Calculated properties

orthorhombic Hg2NaSr in Amm2
functional: r²SCAN
ratio of the second-greatest to the greatest of the three principal plasma energies: 0.71

cubic Li3Sn in Fm-3m
functional: r²SCAN
ratio of the second-greatest to the greatest of the three principal plasma energies: 1

hexagonal S8Ta3W in P63/mmc
functional: r²SCAN
ratio of the second-greatest to the greatest of the three principal plasma energies: 1
mean ε2 of the transitions between bands from 800 to 2500 nm: 5.5
mean absorption of a small sphere in water from 700 to 1350 nm: 9.2 μm² per μm³
mean absorption of a small sphere in water from 400 to 700 nm: 3.0 μm² per μm³

hexagonal AsSr in P-6m2, wavelength: 633, thickness: 10
functional: GGA-PBEsol
remark: only rough, in a semimetal
ratio of the second-greatest to the greatest of the three principal plasma energies: 0.33

orthorhombic Cl6NSc4 in Pbam
functional: r2SCAN+rVV10
ratio of the second-greatest to the greatest of the three principal plasma energies: 0.17

trigonal Hf9Li2Mg4N14 in P-3m1
functional: r2SCAN+rVV10
ratio of the second-greatest to the greatest of the three principal plasma energies: 1

hexagonal Mo5N6 in P63/mcm
functional: r²SCAN
remark: only rough, in a semimetal
ratio of the second-greatest to the greatest of the three principal plasma energies: 1

orthorhombic CsCu12Se12 in Fmmm
functional: r2SCAN+rVV10
ratio of the second-greatest to the greatest of the three principal plasma energies: 1